Within HSE06 on r2SCAN+rVV10 geometries, a slab model of the orthorhombic Pca21 Hf$_{0.5}$Zr$_{0.5}$O$_{2}$ (111) surface (free-standing, 3 cation layers) (polar axis c, Hf and Zr in alternate planes, with 1 × (OH⁻ added on the positive face and H⁺ added on the negative face) per 45 Å² cell) (remark: not checked against measurements; sensitive to the arrangement of H) is found to have a vacuum level at the polarization's positive face minus that at its negative face of 0.46 eV and a change in ionisation energy from the bare film (from the bulk band edge, mean of both faces) of -0.62 eV.
Within r2SCAN on r2SCAN+rVV10 geometries, a slab model of the orthorhombic Pca21 ZrO$_{2}$ (001) surface (free-standing, 6 cation layers) (polar axis c, at -3% biaxial strain, with 1 × (OH⁻ added on the positive face and H⁺ added on the negative face) per 25 Å² cell) (remark: not checked against measurements; sensitive to the arrangement of H) is found to have a vacuum level at the polarization's positive face minus that at its negative face of -0.77 eV.
a slab model of the orthorhombic Pca21 HfO$_{2}$ (101) surface (free-standing, 8 cation layers) (polar axis c, with 2 H2O taken up on each face and 1 × (H⁺ taken off on the positive face and H⁺ added on the negative face) per 36 Å² cell) was studied in PBEsol on r2SCAN+rVV10 geometries (remark: not checked against measurements; sensitive to the arrangement of H), where its vacuum level at the polarization's positive face minus that at its negative face equals 1.33 eV.
a (0001) slab in vacuum with 5 cation layers cleaved from bulk wurtzite GaN (space group P6_3mc) (bare) was studied in r2SCAN on r2SCAN+rVV10 geometries (remark: not checked against measurements; unsure, as the film's gap is nearly or fully closed in r2SCAN+rVV10; it may have no barrier to the lower form; only metastable), where its vacuum level at the polarization's positive face minus that at its negative face equals -2.51 eV.